DFT results

[DFT-r2SCAN] Pb₂BO₃F in P6₃/m: mean Bader basin volume (Pb) = 24.4 Å³, mean Bader basin volume (B) = 1.6 Å³, mean Bader basin volume (O) = 15.7 Å³, mean Bader basin volume (F) = 15.2 Å³
[DFT-r2SCAN] Cu₂NbHfSi₄ in P4mm: mean Bader basin volume (Hf) = 13.3 Å³, mean Bader basin volume (Nb) = 14.1 Å³, mean Bader basin volume (Cu) = 11.9 Å³, mean Bader basin volume (Si) = 16.2 Å³